Computed values

Within r2SCAN+U, TbCrO4 (I41/a) is found to have a formation energy of -2.80 eV/atom.

tetragonal Li₄EuYbSn₂ (P4/mmm, tetragonal) was studied in DFT-r2SCAN, where its calculated band gap equals 0.00 eV.

hexagonal thallous iodide (P6₃/mmc, hexagonal) was studied in DFT-HSE06, where its calculated band gap equals 3.43 eV. As measured, TlI (Cmcm) has a band gap of 2.8 eV.

Within r2SCAN+rVV10, tetragonal Rb₂TlIn₂ (I4/mmm, tetragonal) is found to have a shear modulus of 13 GPa and a Young's modulus of 33 GPa.

tetragonal cesium cadmium trichloride (P4/mmm, tetragonal) was studied in DD-r2SCANH with spin-orbit coupling, where its excess of the least direct gap over the band gap by DD-r2SCANH equals 0.27 eV.

Within r2SCAN+rVV10, trigonal Hf₂FeP₂ (P-3m1, trigonal) is found to have a density of 10.18 g/cm³, a cohesive energy of 6.16 eV/atom and a states at Fermi level of 0.24 per eV per atom.

Within r2SCAN+U, monoclinic La₂NiScO₆ (P2₁/c, monoclinic) is found to have a formation energy of -3.16 eV/atom.

orthorhombic LiMnVO₄ (Cmcm, orthorhombic) was studied in DFT-r2SCAN, where its density equals 3.76 g/cm³, its energy above competing phases equals -10 meV/atom and its cohesive energy equals 5.42 eV/atom.

Within DFT-r2SCAN, orthorhombic Sc₂Pt₂Al (Immm, orthorhombic) is found to have a density of 9.24 g/cm³, an energy above competing phases of 64 meV/atom, a cohesive energy of 5.80 eV/atom and a states at Fermi level of 0.51 per eV per atom.

Rb3Co2O5 (P1) was studied in r2SCAN+U, where its volume equals 22.1 Å³/atom.

orthorhombic CsFeO₂ (P2₁2₁2₁, orthorhombic) was studied in r2SCAN linear response, mean field, where its mean-field Néel temperature by linear response equals 1652 K.

tetragonal RhCd₂ (P4/mmm, tetragonal) was studied in DFT-r2SCAN, where its calculated band gap equals 0.00 eV.

triclinic Cr₃F₇ (P-1, triclinic) was studied in r2SCAN+U, where its formation energy equals -2.81 eV/atom.

Within DFT-r2SCAN, β-Fe₄Se₅ is found to have a largest atomic moment of 3.20 μB, a magnetisation of 0.00 T and a lead of parallel spins over the best other order of -421 meV per magnetic atom.

Within DFT-r2SCAN, Yb2AlGe2 (P4/mbm) is found to have a volume of 21.0 Å³/atom.

tetragonal NaMoF₄ (I4₁md, tetragonal) was studied in DFT-r2SCAN, where its density equals 3.91 g/cm³, its energy above competing phases equals 10 meV/atom and its cohesive energy equals 4.45 eV/atom.